{"formula": "tetragonal ordered AuMg₀.₅Zn₀.₅", "sg": "P4/mmm, No. 123", "case": "keeping the Au₂AgZn lattice", "xc": "HSE06", "computed band gap E_g [eV]": 0.00}